DFT results

crystal, symmetry, case, theory, remark, result
Y2Fe5Ni3B2, P6mm, -, r2SCAN meta-GGA, -, volume 12.9 Å³/atom
Mg4In, I4/m, -, r2SCAN meta-GGA, -, bulk modulus 43 GPa
Gd2W3O12, C2/c, -, r2SCAN meta-GGA, the magnetic order is undecided, largest atomic moment 6.88 μB; magnetisation 0.69 T; lead of parallel spins over the best other order 0.0 meV per magnetic atom
Au7CdAl2, I4/mmm, -, r2SCAN meta-GGA, -, formation energy -0.25 eV/atom
CaSiTeO6, P312, (10-11) surface plane, r2SCAN meta-GGA, may be polar, surface energy 1.21 J/m2
RbSn3Te4, Cmmm, -, r2SCAN+rVV10, -, formation energy -0.41 eV/atom
PbMg15Zn16S32, I-4m2, -, r2SCANh, -, calculated band gap 2.64 eV
URhGa5, P4/mmm, -, r2SCAN meta-GGA, -, calculated band gap 0.00 eV
Cu4ZrTe4, I-42m, -, HSE06 hybrid DFT, -, calculated least direct gap 2.22 eV; calculated band gap with spin-orbit coupling 1.89 eV
CuGaTeS, Cc, -, r2SCAN meta-GGA, -, net magnetic moment 0.00 μB/atom
MgNbFe4, F-43m, -, DFT (PBEsol), -, volume 12.6 Å³/atom
Hg2Cd3SeS4, I-4m2, -, "HSE06 with spin-orbit coupling where it matters, averaged at 300 K", -, mean hole mass in HSE06 1.06 mₑ